Compound	System	Method	Remark	Quadrupole coupling C_Q of ¹⁷O [MHz]
a-In-Zn-O (cation ratio In:Zn = 2:1)	O atom (bonded to 4 In; 3.61 Å from the defect) at an O vacancy (charge +2; the missing O was bonded to 3 In and 1 Zn; nearest metals In at 2.3 Å, In at 2.5 Å, In at 2.6 Å, In at 2.8 Å and Zn at 2.9 Å)	LAK on r2SCAN geometries	such values missed their lab check; a learned potential made the glass; includes a lasting rearrangement of the glass	2.03